- gas-phase reaction InEtCl2 → InCl2 + Et: a collision-limit estimate on PBE0-D3(BJ) (remark: not checked against measurements) log10(k∞,max/s⁻¹) at 200 °C -6.3, log10(k∞,max/s⁻¹) at 300 °C -1.8, log10(k∞,max/s⁻¹) at 400 °C 1.4
- gas-phase reaction BiCl2 → BiCl + Cl: a collision-limit estimate on r2SCAN-D4//PBE0-D3(BJ) (remark: not checked against measurements; spin-orbit coupling is treated only roughly) log10(k∞,max/s⁻¹) at 200 °C -14.1, log10(k∞,max/s⁻¹) at 300 °C -9.0, log10(k∞,max/s⁻¹) at 400 °C -5.4
- gas-phase reaction Mo(vinyl)F5 → MoF5 + vinyl: a collision-limit estimate on ωB97M(2)//PBE0-D3(BJ) (remark: not checked against measurements) log10(k∞,max/s⁻¹) at 200 °C 4.4, log10(k∞,max/s⁻¹) at 300 °C 7.1, log10(k∞,max/s⁻¹) at 400 °C 9.0
- gas-phase reaction MoF5(NMe2) → MoF5 + NMe2: a collision-limit estimate on CCSD(T)//PBE0-D3(BJ) (remark: not checked against measurements) log10(k∞,max/s⁻¹) at 200 °C -4.3, log10(k∞,max/s⁻¹) at 300 °C -0.1, log10(k∞,max/s⁻¹) at 400 °C 2.9
- gas-phase reaction GaEtCl2 → GaEtCl + Cl: a collision-limit estimate on ωB97M-V//PBE0-D3(BJ) (remark: not checked against measurements) log10(k∞,max/s⁻¹) at 200 °C -29.2, log10(k∞,max/s⁻¹) at 300 °C -21.1, log10(k∞,max/s⁻¹) at 400 °C -15.3
- the gas-phase reaction TiCl3(NCO) → TiCl3 + NCO: a collision-limit estimate on PBE0-D3(BJ) (remark: not checked against measurements) log10(k∞,max/s⁻¹) at 200 °C -23.6, log10(k∞,max/s⁻¹) at 300 °C -16.3, log10(k∞,max/s⁻¹) at 400 °C -11.1
- gas-phase reaction GeMe3(iPr) → GeMe3 + iPr: a collision-limit estimate on r2SCAN-D4//PBE0-D3(BJ) (remark: not checked against measurements) log10(k∞,max/s⁻¹) at 200 °C -10.6, log10(k∞,max/s⁻¹) at 300 °C -5.3, log10(k∞,max/s⁻¹) at 400 °C -1.6
- gas-phase reaction SnCl(OH)3 → SnCl(OH)2 + OH: a collision-limit estimate on ωB97M(2)//PBE0-D3(BJ) (remark: not checked against measurements) log10(k∞,max/s⁻¹) at 200 °C -23.3, log10(k∞,max/s⁻¹) at 300 °C -16.2, log10(k∞,max/s⁻¹) at 400 °C -11.2
- gas-phase reaction AsMe2(hmds) → AsMe2 + hmds, hmds: bis(trimethylsilyl)amido: a collision-limit estimate on ωB97M-V//PBE0-D3(BJ) (remark: not checked against measurements) log10(k∞,max/s⁻¹) at 200 °C -11.2, log10(k∞,max/s⁻¹) at 300 °C -5.6, log10(k∞,max/s⁻¹) at 400 °C -1.7
- gas-phase reaction SbCl3(OH2) → SbCl3 + H2O: a collision-limit estimate on CCSD(T)//PBE0-D3(BJ) (remark: not checked against measurements; a ligand is only loosely held; at the collision or kT/h limit) log10(k∞,max/s⁻¹) at 200 °C 13.0
- gas-phase reaction Ti(NHtBu)(OMe)3 → Ti(OMe)3 + NHtBu: a collision-limit estimate on PBE0-D3(BJ) (remark: not checked against measurements) log10(k∞,max/s⁻¹) at 200 °C -12.4, log10(k∞,max/s⁻¹) at 300 °C -6.4, log10(k∞,max/s⁻¹) at 400 °C -2.2
- the gas-phase reaction ReCp(CO)2(PMe3) → ReCp(CO)2 + PMe3: a collision-limit estimate on CCSD(T)//PBE0-D3(BJ) (remark: not checked against measurements) log10(k∞,max/s⁻¹) at 200 °C -13.4, log10(k∞,max/s⁻¹) at 300 °C -7.7, log10(k∞,max/s⁻¹) at 400 °C -3.7
- gas-phase reaction InMe(NMe2)2 → InMe(NMe2) + NMe2: a collision-limit estimate on CCSD(T)//PBE0-D3(BJ) (remark: not checked against measurements) log10(k∞,max/s⁻¹) at 200 °C -8.1, log10(k∞,max/s⁻¹) at 300 °C -3.3, log10(k∞,max/s⁻¹) at 400 °C 0.1
- gas-phase reaction InCl(NH2)2 → In(NH2)2 + Cl: a collision-limit estimate on ωB97M-V//PBE0-D3(BJ) (remark: not checked against measurements) log10(k∞,max/s⁻¹) at 200 °C -27.3, log10(k∞,max/s⁻¹) at 300 °C -19.6, log10(k∞,max/s⁻¹) at 400 °C -14.2
- gas-phase reaction MgClBr → MgCl + Br: a collision-limit estimate on CCSD(T)//PBE0-D3(BJ) (remark: not checked against measurements) log10(k∞,max/s⁻¹) at 200 °C -27.7, log10(k∞,max/s⁻¹) at 300 °C -20.0, log10(k∞,max/s⁻¹) at 400 °C -14.6
- gas-phase reaction WO → W + O: a collision-limit estimate on r2SCAN-D4//PBE0-D3(BJ) (remark: not checked against measurements; spin-orbit coupling is treated only roughly; a ground state's spin is unsure) log10(k∞,max/s⁻¹) at 200 °C -56.2, log10(k∞,max/s⁻¹) at 300 °C -43.6, log10(k∞,max/s⁻¹) at 400 °C -34.7
- gas-phase reaction [CaCl2]2 → 2 CaCl2: a collision-limit estimate on ωB97M(2)//PBE0-D3(BJ) (remark: not checked against measurements) log10(k∞,max/s⁻¹) at 200 °C -6.5, log10(k∞,max/s⁻¹) at 300 °C -2.4, log10(k∞,max/s⁻¹) at 400 °C 0.5
- gas-phase reaction SnMe3(CH2tBu) → SnMe3 + CH2tBu: a collision-limit estimate on CCSD(T)//PBE0-D3(BJ) (remark: not checked against measurements) log10(k∞,max/s⁻¹) at 200 °C -11.7, log10(k∞,max/s⁻¹) at 300 °C -6.2, log10(k∞,max/s⁻¹) at 400 °C -2.3
- gas-phase reaction AsMe2(NCO) → AsMe2 + NCO: a collision-limit estimate on CCSD(T)//PBE0-D3(BJ) (remark: not checked against measurements) log10(k∞,max/s⁻¹) at 200 °C -18.8, log10(k∞,max/s⁻¹) at 300 °C -12.3, log10(k∞,max/s⁻¹) at 400 °C -7.8
- gas-phase reaction Ti(nPr)(OMe)3 → Ti(OMe)3 + nPr: a collision-limit estimate on ωB97M-V//PBE0-D3(BJ) (remark: not checked against measurements) log10(k∞,max/s⁻¹) at 200 °C -2.2, log10(k∞,max/s⁻¹) at 300 °C 2.0, log10(k∞,max/s⁻¹) at 400 °C 4.9
- gas-phase reaction Ti(NMe2)3(OCH2CF3) → Ti(NMe2)3 + OCH2CF3: a collision-limit estimate on ωB97M-V//PBE0-D3(BJ) (remark: not checked against measurements; unsure, as CCSD(T) disagrees) log10(k∞,max/s⁻¹) at 200 °C -28.9, log10(k∞,max/s⁻¹) at 300 °C -20.3, log10(k∞,max/s⁻¹) at 400 °C -14.3
- gas-phase reaction Fe(iPr-fmd)2 → Fe(iPr-fmd) + iPr-fmd, iPr-fmd: N,N'-diisopropylformamidinato: a collision-limit estimate on ωB97M-V//PBE0-D3(BJ) (remark: not checked against measurements; spin-contaminated; a ground state's spin is unsure) log10(k∞,max/s⁻¹) at 200 °C -26.2, log10(k∞,max/s⁻¹) at 300 °C -18.0, log10(k∞,max/s⁻¹) at 400 °C -12.2
- gas-phase reaction In(dmamp) → In + dmamp, dmamp: 1-dimethylamino-2-methyl-2-propoxo: a collision-limit estimate on PBE0-D3(BJ) (remark: not checked against measurements; spin-orbit coupling is treated only roughly) log10(k∞,max/s⁻¹) at 200 °C -20.9, log10(k∞,max/s⁻¹) at 300 °C -14.3, log10(k∞,max/s⁻¹) at 400 °C -9.6
- gas-phase reaction AlCl(OH)2 → AlCl(OH) + OH: a collision-limit estimate on CCSD(T)//PBE0-D3(BJ) (remark: not checked against measurements) log10(k∞,max/s⁻¹) at 200 °C -41.1, log10(k∞,max/s⁻¹) at 300 °C -30.8, log10(k∞,max/s⁻¹) at 400 °C -23.6
- the gas-phase reaction TiCl4(NH3) → TiCl4 + NH3: a collision-limit estimate on CCSD(T)//PBE0-D3(BJ) (remark: not checked against measurements) log10(k∞,max/s⁻¹) at 200 °C 10.0, log10(k∞,max/s⁻¹) at 300 °C 11.2, log10(k∞,max/s⁻¹) at 400 °C 12.0
- the gas-phase reaction ZrCp2(OH)2 → ZrCp2(OH) + OH: a collision-limit estimate on ωB97M-V//PBE0-D3(BJ) (remark: not checked against measurements) log10(k∞,max/s⁻¹) at 200 °C -29.7, log10(k∞,max/s⁻¹) at 300 °C -21.2, log10(k∞,max/s⁻¹) at 400 °C -15.3
- gas-phase reaction HfH(NMe2)3 → HfH(NMe2)2 + NMe2: a collision-limit estimate on PBE0-D3(BJ) (remark: not checked against measurements) log10(k∞,max/s⁻¹) at 200 °C -23.2, log10(k∞,max/s⁻¹) at 300 °C -15.7, log10(k∞,max/s⁻¹) at 400 °C -10.4
- the gas-phase reaction Ta(NtBu)(NMe2)3 → Ta(NtBu)(NMe2)2 + NMe2: a collision-limit estimate on r2SCAN-D4//PBE0-D3(BJ) (remark: not checked against measurements) log10(k∞,max/s⁻¹) at 200 °C -18.4, log10(k∞,max/s⁻¹) at 300 °C -11.6, log10(k∞,max/s⁻¹) at 400 °C -6.8
- gas-phase reaction SnPhCl3 → SnCl3 + Ph: a collision-limit estimate on PBE0-D3(BJ) (remark: not checked against measurements) log10(k∞,max/s⁻¹) at 200 °C -14.6, log10(k∞,max/s⁻¹) at 300 °C -8.7, log10(k∞,max/s⁻¹) at 400 °C -4.5
- gas-phase reaction GaH2(NMe2) → GaH(NMe2) + H: a collision-limit estimate on r2SCAN-D4//PBE0-D3(BJ) (remark: not checked against measurements) log10(k∞,max/s⁻¹) at 200 °C -19.6, log10(k∞,max/s⁻¹) at 300 °C -13.2, log10(k∞,max/s⁻¹) at 400 °C -8.7
- gas-phase reaction MgCl(NHMe) → MgCl + NHMe: a collision-limit estimate on CCSD(T)//PBE0-D3(BJ) (remark: not checked against measurements) log10(k∞,max/s⁻¹) at 200 °C -16.4, log10(k∞,max/s⁻¹) at 300 °C -10.4, log10(k∞,max/s⁻¹) at 400 °C -6.3
- gas-phase reaction GeMe3(OSiMe3) → GeMe3 + OSiMe3: a collision-limit estimate on PBE0-D3(BJ) (remark: not checked against measurements) log10(k∞,max/s⁻¹) at 200 °C -29.8, log10(k∞,max/s⁻¹) at 300 °C -21.2, log10(k∞,max/s⁻¹) at 400 °C -15.1